- Pt3S2 [Immm, No. 71]: r2SCAN+rVV10 shear elastic modulus 44 GPa, E 122 GPa